- regular Ga–O bond near the Al2SiO5/GaN(0001) interface, 0.1 Å into the amorphous Al2SiO5 from interface 1, the Ga face, (0001), of GaN against Al2SiO5, total charge 0, reaction: Ga-O + H2 → Ga-H + H-O: r²SCAN+rVV10 (remark: one path at one site in one model; the products have a lower arrangement; not checked against measurements) energy of the reaction-path end point relative to the neutral site and H2 at infinite separation 1.76 eV